First-principles data

When TiZrPtSe₆ (space group P312) is calculated with optB88-vdW (remark: doubtful), the CBM effective mass is 1.27 mₑ.
We ran DFT-PBEsol on ordered Mg₀.₇₅Cd₀.₂₅S (space group Cmmm) and found that its E_form is -1.24 eV atom⁻¹.
We ran vdW-DF2 on MgZn3Se2Te2 (space group P3m1) (-2.4% biaxial strain in the (0001) plane) and found that its cell volume per atom is 28.8 Å³ per atom.
We ran DFT (r2SCAN) on BaPbF₆ (space group R3̄m) and found that its frequency of the lowest Γ-point optical mode (negative values denote imaginary frequencies) is -63.65 cm⁻¹, its ⟨ε∞⟩ is 2.502, its zero-frequency electronic refractive index (directional average) is 1.582 and its ne − no is 0.058.